[r2SCAN] Mg8Sr3Er (space group P-4m2, no. 115): formation energy = -0.12 eV/atom
[PBEsol] SnGe2C5 (space group R3m, no. 160): formation energy = 1.00 eV/atom
[r2SCAN] Ca3GaO (space group Pm-3m, no. 221): formation energy = -1.51 eV/atom
[r2SCAN] SrPbCu2O2Te2 (space group P3m1, no. 156) (remark: doubtful: it includes the strain energy of another functional's geometry): formation energy = -1.04 eV/atom
[r2SCAN] cubic double perovskite strontium aluminum tantalate: formation energy = -3.41 eV/atom
[PET-MAD-S 1.6 (machine-learned potential)] SrLaAg2Sb2 (space group P-3m1, no. 164): formation energy = -0.85 eV/atom
[PBEsol] Sr2CaO3 (space group P-3m1, no. 164): formation energy = -2.89 eV/atom
[MS2] LuRbO2 (space group R-3m, no. 166) (remark: doubtful: it includes the strain energy of another functional's geometry): formation energy = -2.54 eV/atom
[r2SCAN] MgCdSnS3 (space group P3m1, no. 156): formation energy = -0.89 eV/atom
[r2SCAN+rVV10] ScInSb2Se6 (space group R3m): formation energy = -0.77 eV/atom
[PET-OMat-S (machine-learned potential)] WCu2Ni (space group Pmmm, no. 47): formation energy = 0.25 eV/atom
[HSE06] MgZnIn (space group P-62m, no. 189): formation energy = -0.06 eV/atom